Formula; Space group; Case; Method; Remark; Result
Cr2 Mn3 V4; #164; -; WC; doubtful: it includes the strain energy of another functional's geometry; formation energy from the elements -0.18 eV atom⁻¹
Nb1 Sn1 Ti2; #40; -; PET-OMat-S (machine-learned potential); -; K0 119 GPa
S1 Zr1; #129; point defect Lu_Zr, 1 of 16 replaced; SCAN+rVV10; doubtful: it includes the strain energy of another functional's geometry; energy of substitution -0.61 eV
Co2NiAl5; R-3m; -; EAM (force field); -; "C44 34.44 GPa; Poisson's ratio νH in the Hill approximation 0.301"